{"compound": "HfZr₃S₈ (hafnium zirconium sulfide)", "space_group": "P-42m", "method": "PBE", "remark": "without LO-TO splitting", "highest zone-center phonon frequency [cm⁻¹]": 374}
{"compound": "PtTe", "space_group": "P42/mmc", "method": "r2SCAN", "lowest optical phonon at the zone centre (negative if imaginary) [cm⁻¹]": 80.60}